Within PET-MAD-S 1.6 (machine-learned potential), Cd2GeSiBi4 (I-4, No. 82) (remark: without LO-TO splitting) is found to have a highest optical phonon frequency at Γ of 286 cm-1.
Within PBEsol, Pd3Au intermetallic (Pmm2, No. 25) (remark: doubtful) is found to have an average Fermi velocity of 2.223 10⁵ m/s.
Within HSE06, In5Al2P4As3 (R3m, No. 160) (+2.4% (0001) biaxial strain) is found to have a volume per atom of 26.1 Å^3/atom.
Zn7S2Se2Te3 (C2/m) (on the lattice of Sn7S2Se2Te3) was studied in r²SCAN, where its mean nearest-neighbour distance equals 2.425 Å and its mean bond length between the Zn site and its 6 nearest neighbours equals 2.980 Å.
NbW2Mo9 intermetallic (Immm, No. 71) ((010)-plane biaxial strain: +1.5%, cell clamped out of plane) was studied in HSE06, where its D(E) averaged from about 0.4 eV below to about 0.4 eV above EF equals 0.434 states/eV per atom, its energy relative to the unstrained structure equals 13.91 meV atom⁻¹ and its mean biaxial stress (tension positive) equals 9.131 GPa.
Within PET-OMAD-S (machine-learned potential), Pt2MgGa (P4/mmm) (remark: without LO-TO splitting) is found to have a highest optical phonon frequency at Γ of 286 cm-1.
ScIn2AlN4 (Cmmm) (-3% uniaxial strain along [001], other dimensions held) was studied in PBEsol, where its energy relative to the unstrained structure equals 13.14 meV atom⁻¹ and its uniaxial stress σ (positive in tension) equals -12.77 GPa.
Within HSE06, SrCoS2O8 (C2/m, No. 12) is found to have a mass density of 3.520 g cm⁻³, a mean nearest-neighbour distance of 1.606 Å, a lattice parameter a of 8.189 Å, a lattice parameter b of 5.221 Å, a lattice parameter c of 7.490 Å and an interaxial angle β in the conventional cell of 93.91 °.
Within HSE06, Ag2InF5 (silver indium fluoride) (Immm, No. 71) is found to have a computed Eg of 2.80 eV.
Within RPA@r2SCAN, B8 BeTe is found to have an energy relative to zinc blende of 576.2 meV atom⁻¹.
Within OFR2, KY2NbO6 (potassium yttrium niobium oxide) (R3, No. 146) is found to have a CBM effective mass of 3.78 m0.
Within LDA, La2PtGa3 intermetallic (Imm2, No. 44) is found to have a D(E) averaged from about 0.2 eV below to about 0.2 eV above EF of 0.799 states/eV per atom.
Within LDA, half-Heusler TiPtGe (F-43m) is found to have a ΔHf of -0.90 eV per atom.
Within LDA, Cu8Ge (copper germanide) (I4/mmm, No. 139) is found to have a D(E) averaged from about 0.4 eV below to about 0.4 eV above EF of 0.300 states/eV per atom.
Hf3ZrAl2 intermetallic (P-3m1, No. 164) was studied in MACE-MPA-0 (machine-learned potential) (remark: without LO-TO splitting), where its highest optical phonon frequency at Γ equals 301 cm-1.
Nb5Al3 intermetallic (Cmmm, No. 65) was studied in PBEsol, where its θD from elastic constants equals 405.8 K.